Simulation summary

compound  space group  system  functional  result  experiment
SrS3  Aea2  biaxially strained by +1.2% in the (001) plane  B3LYP  theoretical minimum direct energy gap 2.599 eV  -
SnZnAsP  I2_12_12_1  -  HSE06 hybrid DFT  theoretical minimum direct energy gap 1.179 eV; reciprocal of the direction-averaged inverse hole effective mass 0.152 m₀  -
CsGaTe2  Ama2  +2.25% shear strain between [100] and [001]  HSE06 hybrid DFT  theoretical minimum direct energy gap 2.340 eV; reciprocal of the direction-averaged inverse hole effective mass 0.828 m₀; E_strained − E_unstrained -0.010 meV/atom; shear stress -0.004 GPa  -
CdMgTe2  Amm2  -  DSH  theoretical minimum direct energy gap 2.547 eV  -
HfCdSi2O7  C2  -  GW (G0W0 from HSE06)  theoretical minimum direct energy gap 6.603 eV; median optical transition energy 13.83 eV  -
CH7P7O4  Pc  at 3 GPa  HSE06+D3(BJ)  theoretical minimum direct energy gap 2.060 eV  -
fluorite TiO2  -  -  HSE06 hybrid DFT  theoretical minimum direct energy gap 3.379 eV; ΔE relative to Pbcn 290.2 meV/atom  TiO2 (anatase, I41/amd): smallest direct gap = 3.5 eV
BeCd3S2Te2  Pm  biaxially strained by +0.75% in the (001) plane  HLE17  theoretical minimum direct energy gap 1.241 eV  -